{"formula": "alpha-quartz silica", "sg": "P3_221, no. 154", "case": "defect pair of a Cu interstitial defect and Ga incorporated on the Si sublattice, q = +1, S = 1/2, approximately C1 symmetry", "xc": "PBEsol on HSE06 geometries", "integrated spin density summed over all Cu sites [electrons]": 0.61, "integrated spin density summed over all Ga sites [electrons]": 0.00, "integrated spin density summed over all O sites [electrons]": 0.39, "integrated spin density summed over all Si sites [electrons]": 0.01}
{"formula": "gaseous CoI(CO)3", "case": "name: tricarbonyliodocobalt", "xc": "binary-encounter-Bethe (BEB) theory on G0W0 levels//ωB97X-D3(BJ)", "remark": "not checked against measurements; a ground state's spin is unsure", "maximum total electron ionization cross section σ_max [Å²]": 17.4, "peak position of the electron-impact ionization cross section [eV]": 84}
{"formula": "diamond cubic silicon", "sg": "Fd-3m, no. 227", "case": "defect pair of a Sb substitutional and an Au substitutional, charge +1, spin 1/2, about Cs symmetry, nucleus: Si with 4 Si at 2.35 to 2.37 Å, 7.81 Å from the atom with the most spin, mean of 2 alike", "xc": "DD-PBE0 on HSE06 geometries", "remark": "the ground state is unsure", "spin-up minus spin-down electron count in the atom's Voronoi cell [electrons]": 0.017}
{"formula": "near-interface O vacancy in Al2SiO5/GaN(0001)", "case": "2.5 Å into the amorphous Al2SiO5 from interface 2, the N face, (000-1), of GaN against Al2SiO5, at a site bonded to 1 Al + 1 Si, Fermi level at the VBM of GaN, against O2 molecules", "xc": "r²SCAN", "remark": "one site in one model; not converged with the cell's size; not checked against measurements", "formation energy (q = +1) [eV]": 3.74, "formation energy (q = 0) [eV]": 5.28}
{"formula": "zincblende gallium arsenide", "case": "defect pair of an As vacancy and Mg incorporated on the Ga sublattice, charge +2, atom: Mg with 3 As at 2.49 Å, part of the defect", "xc": "PBEsol ΔSCF on r2SCAN geometries", "remark": "such values missed their lab check, which had only other elements; one k-point can split like atoms by about 0.3 eV; the frozen core may make Mg's shifts 10 to 20% too large", "ΔEB(Mg 2p) relative to Mg_Ga (q = -1) [eV]": 1.39}
{"formula": "clean (11-20) surface of AlN", "case": "reaction AlCl3(g) → AlCl2* + Cl* (dissociative adsorption; AlCl2 goes to the N atom and Cl to the Al atom) at two bonded surface atoms (bare Al and bare N), 1.07 nm² surface cell", "xc": "transition-state theory on rev-vdW-DF2//r2SCAN+rVV10", "remark": "r2SCAN+rVV10 missed its lab check on barriers", "log10 of the pseudo-first-order rate constant (s⁻¹) for reaction of a free site with the gas at 1 Torr and 1350 °C": 3.2, "log10 of the pseudo-first-order rate constant (s⁻¹) for reaction of a free site with the gas at 1 Torr and 1600 °C": 3.0, "log10(k/s⁻¹) from the adsorbed state at 1100 °C": 3.1, "log10(k/s⁻¹) from the adsorbed state at 1350 °C": 4.6, "log10(k/s⁻¹) from the adsorbed state at 1600 °C": 5.7}
{"formula": "NiAl", "sg": "Pm-3m", "case": "randomly placed Zr atoms on Al sites, 6.1 per 100 lattice sites, or 12% of the Al sites", "xc": "PBEsol", "root mean square deviation (RMSD) of atomic positions from the lattice sites [angstrom]": 0.09, "maximum principal strain relative to the perfect crystal at equal volume, in any cell, ±2 percentage points [%]": 0.6}
{"formula": "layered hexagonal (held flat) AlN with Mg on 12.5% of the cation sites and Ge on 12.5% of the cation sites", "case": "stress-free, one quasi-random Al36Mg6Ge6N48 cell", "xc": "r²SCAN", "remark": "not checked against measurements", "relative energy (wurtzite phase = 0) [meV per formula unit]": 243.6}
{"formula": "hydroxylated monoclinic ZrO2(001) with 7.5 bridging OH per nm²", "case": "etch step *Zr + *OH + HCl(g) + H2O(g) → *Zr-Cl + H2O(g) + H2O(g) (HCl turning OH into H2O, with H2O as the proton's relay), 1.07 nm² supercell", "xc": "HSE06-D3(BJ)//r2SCAN+rVV10", "remark": "not checked against measurements; a better way to the gas may need less; no saddle was found", "effective activation energy Ea,eff (largest rise from any state to any subsequent state, desorption included) [eV]": 1.82}
{"formula": "ring-opening reaction of cyclo[CCCHCHCH]* to adsorbed CCHCHCHC over Rh(100)", "xc": "r2SCAN+rVV10//rev-vdW-DF2", "remark": "not checked against measurements", "reaction energy with each species adsorbed separately [eV]": -0.91}
{"formula": "hydrogenated amorphous silicon, with 10% H (modelled as H12Si108)", "case": "reaction Si-H + HCl → Si-Cl + H2 of one molecule with one Si-H bond, at one 1.49 Å bond picked for a low transition state, with the attacked Si bonded to H at 1.49, Si at 2.34, Si at 2.36 and Si at 2.37 Å, and the leaving H to 1 Si", "xc": "rev-vdW-DF2 on r2SCAN+rVV10 geometries", "remark": "the same calculation in r2SCAN+rVV10 missed its lab check on reaction energies; a learned potential made the glass; some cells of the glass have a lower form", "E(reacted glass) + E(gas-phase by-product) − E(pristine glass) − E(gas-phase reactant) [eV]": -0.08}
{"formula": "reconstructed, initially unterminated m-HfO2(001) with 2 F substituting for each O (11.4 per nm²)", "case": "recoil ejection of HfF from the surface, single trajectory, E_recoil = 20.23 eV, HfF with its bridging ligands kicked collectively along the outward normal, 2 Hf–O + 4 Hf–F + 1 F–Hf bonds to the surface, Hf depth 1.22 Å below the top atom, cell area 1.06 nm², 0 K, leaving fragment = kicked atoms + ligands still attached − any lost", "xc": "r2SCAN molecular dynamics", "remark": "may be off, as the trajectory didn't conserve energy well", "sum of the atomic-sphere magnetic moments of the departing fragment at 131.63 fs [Bohr magnetons]": 0.00, "sum of the atomic-sphere magnetic moments of the departing fragment at 159.53 fs [Bohr magnetons]": 0.00, "sum of the atomic-sphere magnetic moments of the departing fragment at 192.32 fs [Bohr magnetons]": 0.00, "sum of the atomic-sphere magnetic moments of the departing fragment at 231.48 fs [Bohr magnetons]": 0.00, "sum of the atomic-sphere magnetic moments of the departing fragment at 271.25 fs [Bohr magnetons]": 0.00, "sum of the atomic-sphere magnetic moments of the departing fragment at 310.25 fs [Bohr magnetons]": 0.00}
{"formula": "antiparallel bilayer of GaSe-type AlSe on ZrS2 midway between AbC AccA and AbC BaaB stacking", "case": "stacking written from the bottom layer up, anion sites capitalized, lattice mismatch fully accommodated by strain", "xc": "optB86b-vdW", "remark": "not checked against measurements; sensitive to the choice of valence shells", "energy relative to AbC AccA stacking [meV per unit cell]": 19.30, "vertical distance between the nearest atomic planes of adjacent layers [angstrom]": 3.213}
{"formula": "clean (100) surface of TiN", "case": "Cl atom (in AlCl2; bonded to Al, and to Ti of the surface; one of 2 alike) of the adsorbed product of the step AlCl3 → AlCl2* + Cl*, coverage 0.86 × 10¹⁴ cm⁻²", "xc": "PBEsol ΔSCF on r2SCAN+rVV10 geometries", "remark": "not checked against measurements; the product may have lower forms", "ΔBE(Cl 2p3/2) vs. Cl bonded to Al in AlCl3(g) (adsorbate-free surface work function Φ added) [eV]": -4.11}
{"formula": "amorphous indium gallium zinc oxide with an atomic ratio of In:Ga:Zn = 1:1:2", "case": "O atom (bonded to 4 Zn; 2.58 Å from the defect) at an O vacancy holding one H (charge -1; as H on metal; the missing O was bonded to 1 In and 3 Zn; nearest metals Zn at 1.7 Å, In at 1.8 Å, Zn at 2.2 Å, Zn at 2.5 Å and Zn at 3.5 Å)", "xc": "LAK on r2SCAN geometries", "remark": "such values missed their lab check; a learned potential made the glass; it may ionize in a larger cell; metals trap two of the electrons, and in HSE06 such forms are almost never as stable as charge +1", "¹⁷O quadrupolar coupling constant C_Q [MHz]": 2.07}
{"formula": "HfO2:(Ga,V) in the polar Pca2₁ phase, on 9.38% and 9.38% of cation sites respectively", "case": "fully relaxed, single Hf26Ga3V3O64 SQS", "xc": "r²SCAN", "remark": "not checked against measurements", "calculated bandgap energy (counting any defect levels) [eV]": 2.19}
{"formula": "4H-SiC", "sg": "P63mc", "case": "interstitial Ir, 4H polytype, charge -1, atom: Si with 3 C at 1.84 to 2.03 Å and 1 Ir at 2.15 Å, 2.2 Å from the defect", "xc": "r²SCAN", "Si Bader charge q (ground state) [e]": 2.53, "Bader charge difference Δq of Si (defective minus pristine crystal) [e]": -0.21}
{"formula": "hydroxylated bixbyite Y2O3(111), with 3.1 bridging OH per nm²", "case": "etch step HF(g) → F (on 1 Y) + H (on 1 O) (HF splitting its H-F bond, starting over Y and O), surface unit cell of 1.94 nm²", "xc": "r2SCAN+rVV10", "remark": "not checked against measurements; no saddle was found", "ΔE‡ relative to the initial state [eV]": 0.00}
{"formula": "gas-phase dissociation Si(OMe)3(dmp) → Si(OMe)3 + dmp", "case": "dmp: 3-dimethylaminopropyl", "xc": "PBE0-D3(BJ)//ωB97X-D3(BJ)", "remark": "not checked against measurements", "bond dissociation energy D_0 [eV]": 3.84}
{"formula": "hydroxylated α-Al2O3(0001), with 5.1 terminal OH and 5.1 bridging OH per nm²", "case": "Si atom (in C3H9Si; bonded to 3 C, and to O of the surface) of reacted SiMe3Cl (split into C3H9Si (on O) and Cl (on Al)), coverage 0.73 per nm²", "xc": "r2SCAN+rVV10", "remark": "other products may be lower", "smallest bonded Si–C distance [angstrom]": 1.85, "length of the longest silicon–carbon bond [angstrom]": 1.86, "r(Si_ads–O_surf) [angstrom]": 1.72, "perpendicular height above the outermost heavy atom of the adsorbate-free substrate [angstrom]": 1.6}
{"formula": "CH3CH2CH3* → CH3CHCH3* + H* step on the (101) face of Al/Cu-terminated θ-CuAl2", "xc": "harmonic transition-state theory on RPBE//rev-vdW-DF2", "remark": "the reactant is unbound in this method, so this means little", "log₁₀ of the forward rate constant kf (s⁻¹) at 200 °C": -5.0, "log₁₀ of the forward rate constant kf (s⁻¹) at 300 °C": -2.1, "log₁₀ of the forward rate constant kf (s⁻¹) at 400 °C": 0.0}
{"formula": "SiHMe3 adsorbed on Si0.5Ge0.5(100), with OH on each dimer's Si and H on its Ge, on alternate sides of the row", "case": "non-dissociative adsorption, θ = 0.82 nm⁻²", "xc": "r2SCAN+rVV10", "remark": "one random arrangement of the alloy; at best metastable, as a reacted form is lower in r2SCAN+rVV10", "slab deformation energy [eV]": 0.03, "molecular deformation energy on adsorption [eV]": 0.01, "interaction energy between the distorted adsorbate and distorted surface [eV]": -0.46, "adsorption energy contribution from nonlocal vdW correlation [eV]": -0.23}
{"formula": "ligand-exchange pathway from ZrCl4 + SiF4 to ZrCl3F + SiClF3 in the gas phase", "xc": "PW6B95-D3(BJ)//ωB97X-D3(BJ)", "remark": "not checked against measurements; part of the path wasn't followed, so the barrier may be higher", "enthalpy change from the separated reactants to the singlet activated complex at 298 K [kJ mol⁻¹]": 62.7}
{"formula": "a shorted capacitor of polar (Pca21) ZrO2 (001) between NiO2-ended LaNiO3(001) electrodes", "case": "8 cation planes thick, cubic perovskite LaNiO3 strained to fit the film, abrupt single-domain model, polarization counted from cubic fluorite", "xc": "self-consistent HSE06 on r2SCAN+rVV10 geometries", "remark": "the same calculation in HSE06 missed its lab check; the electrode is strained by up to 5.7%; an electrode reconstructed; sensitive to spin; carriers spilled into the film in r2SCAN+rVV10, so barriers and fields reflect a pinned band edge, not the interface; a hybrid is unreliable in the metal", "electron SBH at the interface on the tail side of the polarization vector [eV]": 4.92, "electron injection barrier at the electrode to which the polarization points [eV]": 4.66, "p-type Schottky barrier with polarisation pointing away from the interface [eV]": 0.64, "hole injection barrier at the electrode to which the polarization points [eV]": 0.90}
{"formula": "SiH3SiH2SiH2 on CH3-covered, Si-terminated TaSi2(10-12) (CH3 coverage 7.9 nm⁻²)", "case": "1.53 nm² surface supercell", "xc": "rev-vdW-DF2", "remark": "the surface itself rearranges; the layer rearranges into a higher form than its reference, and a lower one may exist; the layer has a lower arrangement that the search missed", "shortest bond between an Si atom of the adsorbate and an Si atom of the surface [angstrom]": 2.29, "d_min(Si–Ta), adsorbate Si to surface Ta [angstrom]": 2.79, "d_min(H–Ta), adsorbate H to surface Ta [angstrom]": 1.96, "r_max(Si–H), adsorbate-internal bonds [angstrom]": 1.62, "Si-Si bond length of the adsorbed species [angstrom]": 2.35}
{"formula": "bare Cu(111)", "case": "reaction NMe2* → NMe* + CH3* (ligand's decomposition on a metal; following HNMe2 → NMe2* + H), 0.88 nm² cell", "xc": "RPBE//r2SCAN+rVV10", "remark": "not checked against measurements", "energy change of the reaction [eV]": 0.50, "best-site reaction energy to the product, among the sites sampled [eV]": 0.51}
{"formula": "NbC", "sg": "Fm-3m", "case": "interstitial B, most stable site, B next to 3 C and 1 Nb, B taken from B2H6 with release of H2", "xc": "r2SCAN+rVV10 on rescaled r2SCAN geometries", "remark": "not checked against measurements; the defect's cell may have distorted, which slightly raises its energy", "E_sol (no ZPE) [eV]": 3.31, "solution energy including r2SCAN zero-point energy [eV]": 3.00}
{"formula": "ruthenium monosilicide", "sg": "Pm-3m, no. 221", "case": "random substitution of ruthenium by fluorine, c = 6.1/100 per lattice site, or 12% relative to Ru sites only, static ions, directional average", "xc": "r2SCAN + Kubo-Greenwood on PBEsol geometries", "remark": "many defects may have changed form on relaxing", "residual resistivity ρ0 [μΩ·cm]": 82.5, "concentration-normalised residual resistivity of the defects [μΩ cm per % of sites]": 13}
{"formula": "non-crystalline In-Zn oxide of metal composition In:Zn = 2:1", "case": "Zn atom (bonded to 5 O; 3.31 Å from the defect) at an O vacancy holding one H (charge -1; as H on metal; the missing O was bonded to 3 In; nearest metals In at 1.7 Å, In at 2.3 Å, In at 2.5 Å, In at 3.0 Å and In at 3.0 Å)", "xc": "r²SCAN", "remark": "not checked against measurements; a learned potential made the glass; the structure isn't a minimum in HSE06; it may ionize in a larger cell; metals trap two of the electrons, and in HSE06 such forms are almost never as stable as charge +1; without the cell's charged background, about 0.2 eV higher per unit of positive charge; with the core hole its sign may differ", "initial-state ΔBE(Zn 1s) vs. the Zn mean in the defect-free film [eV]": 0.05, "Zn 1s binding energy shift in the initial-state approximation, relative to the same atom without the defect [eV]": -0.04}
{"formula": "hydroxylated wz-ZnO(0001) (5.6 μ-OH nm⁻²)", "case": "O atom (in C2H5OZn; bonded to C and Zn, and to Zn of the surface) of the adsorbed product of the step O-ZnEt* + H2O2 → O-Zn(OEt)* + H2O (earlier: ZnEt2 binds at O-H and loses Et as C2H6), coverage 0.92 × 10¹⁴ cm⁻²", "xc": "r2SCAN+rVV10", "remark": "the slab has an unscreened polarization field; the product may have lower forms", "d(O–C) [angstrom]": 1.41, "d(O–Zn) [angstrom]": 1.98, "r(O_ads–Zn_surf) [angstrom]": 1.98, "perpendicular height above the outermost heavy atom of the adsorbate-free substrate [angstrom]": 0.7}
{"formula": "gaseous Hf(iPr)(OMe)3", "case": "name: isopropyltrimethoxohafnium", "xc": "G0W0@ωB97X-D3(BJ)//ωB97X-D3(BJ)", "remark": "not checked against measurements", "electron binding energy of occupied level 13, numbered downward from the highest with degenerate levels taken together [eV]": 15.4, "electron binding energy of occupied level 14, numbered downward from the highest with degenerate levels taken together [eV]": 15.7, "electron binding energy of occupied level 15, numbered downward from the highest with degenerate levels taken together [eV]": 18.2, "electron binding energy of occupied level 16, numbered downward from the highest with degenerate levels taken together [eV]": 21.8, "electron binding energy of occupied level 17, numbered downward from the highest with degenerate levels taken together [eV]": 21.9, "electron binding energy of occupied level 18, numbered downward from the highest with degenerate levels taken together [eV]": 23.9}
{"formula": "gas-phase dissociative electron attachment e⁻ + Ni(CO)2(NCMe) → Ni(CO)(NCMe)⁻ (rearranged) + CO", "case": "NCMe: acetonitrile", "xc": "ωB97M-V//ωB97X-D3(BJ)", "remark": "not checked against measurements; the double hybrid and the other functionals disagree", "minimum energy thermochemically required for the reaction at 0 K [eV]": 0.74}